{"compound": "hexagonal close-packed Ni", "system": "(10-10)-oriented surface, 10.6-Å-thick slab", "method": "PBEsol", "surface energy γ [J m-2]": 2.35, "measured": "Ni (Fm-3m): mean surface energy 2.28 J/m² (solid-vapor surface)"}
{"compound": "NbTiGe4", "space_group": "Amm2", "system": "(010)-oriented surface, 9.3-Å-thick slab", "method": "r2SCAN", "remark": "doubtful: it includes the strain energy of another functional's geometry", "surface energy γ [J m-2]": 1.43}
{"compound": "antifluorite Mg2Ge", "space_group": "Fm-3m", "system": "(111)-oriented surface, 14.8-Å-thick slab", "method": "rSCAN", "surface energy γ [J m-2]": 0.63}
{"compound": "ordered Ga0.5Al0.5As", "space_group": "Pmn21", "system": "(100)-oriented surface, 6.0-Å-thick slab", "method": "r2SCAN", "surface energy γ [J m-2]": 0.84}
{"compound": "ordered Ge0.5Si0.5C", "space_group": "R3m", "system": "(11-20)-oriented surface, 9.5-Å-thick slab", "method": "PBE", "remark": "doubtful: it includes the strain energy of another functional's geometry", "surface energy γ [J m-2]": 1.73}
{"compound": "InAlAsSb", "space_group": "R3m", "system": "(11-20) surface, 3.9 Å film", "method": "PBE", "surface energy γ [J m-2]": 0.19}
{"compound": "ordered PtGe0.5Si0.5", "space_group": "Pmc21", "system": "(010)-oriented surface, 18.0-Å-thick slab", "method": "PET-OMat-S (machine-learned potential)", "surface energy γ [J m-2]": 1.48}
{"compound": "NiAs-type CrSb", "system": "(10-10)-oriented surface, 6.8-Å-thick slab", "method": "LDA", "remark": "doubtful: it includes the strain energy of another functional's geometry", "surface energy γ [J m-2]": 1.28}